Simulation summary

Calculations on the ligand transfer F* + AlCl(CH3)2 → CH3* + AlFCl(CH3), which hands CH3 to a top La atom (originally bonded to 9 F) on LaF3(0001) surface (1.33 nm² cell) with r²SCAN+rVV10 yield a bond length of the newly formed C–La bond in the product state of 2.76 Å.